DFT results

wurtzite MgSe (space group P63mc) was studied in GW (G0W0@PBE), where its calculated minimum vertical band gap equals 4.076 eV. Measurements on MgSe (zinc blende, F-43m) find a band gap of 4.05 eV (300 K).
CsCl-type LaMg was studied in PBEsol, where its electrical resistivity at 300 K equals 41.1 μΩ·cm.
Within PBEsol, rutile ZnF2 (space group P4_2/mnm) (at 4 GPa) is found to have an a of 4.646 Å, a unit-cell parameter c of 3.116 Å, a volumetric mass density of 5.105 g/cc, an average nearest-neighbor distance ⟨dNN⟩ of 1.991 Å, a shortest F–neighbor distance in the first coordination shell of 1.991 Å and a longest F bond length in the first coordination shell of 2.026 Å. Measurements on ZnF2 (rutile, P42/mnm) at ambient pressure find a = 4.72, c = 3.14 Å. Measurements on ZnF2 (tetragonal, P42/mnm) at ambient pressure find a density of 4.84 g/cm³.
Within PBEsol, the Ti-Nb-Al compound TiNbAl2 (space group I-4m2) is found to have a direction-averaged ρλ of 13.59 10⁻¹⁶ Ω m², a basal-plane ρλ of 15.64 10⁻¹⁶ Ω m², a ρ0λ along c of 10.78 10⁻¹⁶ Ω m² and a νH of 0.285.
Within PBEsol, calcium chromium oxide (CaCrO4) (space group I4_1/amd) is found to have a C13 of 47.53 GPa, a C33 of 187.7 GPa, a C44 of 32.41 GPa, a νH of 0.331, an isotropic aggregate VP of 6.051 km s⁻¹ and a transverse acoustic velocity vT in polycrystalline form of 3.039 km s⁻¹.
hexagonal Pd2Si was studied in PBEsol, where its minimum optical phonon frequency ω_min at the Γ point (imaginary modes negative) equals 51.02 cm^-1.
Within PBEsol, barium magnesium antimonide (BaMg2Sb2) (space group P-3m1) (+0.8% biaxial strain in the (0001) plane) is found to have an energy difference ΔE with respect to the unstrained lattice of 1.002 meV/atom and an average of the two in-plane principal stresses (tension taken as positive) of 0.643 GPa.
Within PBEsol, rock salt LuN is found to have a B0 of 185 GPa.